| Crystal | Symmetry | Theory | Remark | Energy relative to the composition-weighted average of FeNiAs and FeNiSb in their P$\bar{6}$2m forms [meV/atom] |
|---|---|---|---|---|
| Fe$_3$Ni$_3$Sb$_2$As | P$\bar{6}$ | PBEsol | not the ground state; doubtful: the cell and its end members may not have kept one structure | -4.061 |